DFT results

crystal & symmetry & system & theory & theoretical band-gap energy [eV] & measured \\
\hline
La2Sc & - & (110) film, about 10 Å thick, with Ce for the outermost La & PBEsol+SOC & 0.0 & - \\
FrCuF3 & I4/mcm & (100) surface, 6.6 Å film & vdW-DF2 & 0.0 & - \\
La3BiSe2 & P-3m1 & (10-10) facet, 3.8 Å thick & DFT-PBEsol & 0.0 & - \\
MoIr3Al2 & P4/mmm & (110) facet, 8.1 Å thick & DFT-r2SCAN & 0.0 & - \\
La2YIn3Se6 & C2/m & - & DFT-HSE06 & 1.5 & - \\
Pd10ZnAg & C2/m & - & SG4 & 0.0 & - \\
V2Se5 & Pmmn & - & HSE06+D3 & 1.0 & - \\
Fe7Si & I4/mmm & (100) surface, 9.8 Å film & DFT (LDA) & 0.0 & - \\
Sc3SiTe2 & C2/m & (010) facet, 18.0 Å thick & HSE12 & 0.0 & - \\
AuHgS & C2/m & (001) facet, 19.4 Å thick & HSE12 & 0.0 & - \\
NbW & - & thin film exposing the (010) face, film thickness ~11 Å, {100}-oriented with respect to the parent cubic axes, Ta in place of the outermost W & DFT-HSE06 & 0.0 & - \\
chalcopyrite CuGaTe2 & I-42d & (110) surface, 6.4 Å film & DFT-HSE06 & 0.9 & bulk CuGaTe2 (chalcopyrite, I-42d): band gap = 1.24 eV (direct) \\
Co2PtNi2 & I4/mmm & - & DFT-HSE06 & 0.0 & - \\
CaMg2Cu2 & Cmc21 & - & DFT-r2SCAN & 0.0 & - \\
BaZnP & C2/m & (010) facet, 12.5 Å thick & DFT-HSE06 & 0.4 & - \\
LaNiRhSn2 & P4/nmm & (100) facet, 8.8 Å thick & DFT-HSE06 & 0.0 & - \\
Tl2Cu2HfSe4 & C2/m & (010) facet, 3.8 Å thick & HISS+SOC & 2.1 & - \\
dicobalt boride & I4/mcm & (100) facet, 7.4 Å thick & DFT-HSE06 & 0.0 & bulk Co2B (I4/mcm): band gap = 0 eV (a metal, no gap) \\
HgZn2SSe2 & Cm & (010) facet, 6.0 Å thick & HISS & 2.8 & - \\
TlIn2N3O6 & C2 & - & DD-RSH-CAM & 2.7 & - \\
Tl2SeBr6 & I4/m & (101) facet, 11.8 Å thick & DFT-HSE06 & 2.8 & - \\
Nb3TiC2Ge2 & P3m1 & - & HSE12s & 0.0 & - \\
Sc2Au3In & P-3m1 & (10-10) facet, 12.3 Å thick & r²SCAN+SOC & 0.0 & - \\
Hf4MoPd & P4/mmm & - & PBEsol+DMFT & 0.0 & - \\